Calculated properties

Compound & Symmetry & Method & Remark & CBM effective mass [m_e] \\
\hline
SnBaO2 & Pmmn & DFT-LDA & doubtful & 1.01 \\